{"formula": "Al₅S₈Zn", "sg": "F4̄3m, no. 216", "xc": "DFT-PBEsol", "remark": "doubtful", "density of states within about 0.4 eV of the Fermi level [states/eV per atom]": 0.159}
{"formula": "F₆Hg₂Nb", "sg": "P3̄1m, no. 162", "xc": "DFT-PBEsol", "density of states within about 0.4 eV of the Fermi level [states/eV per atom]": 0.094}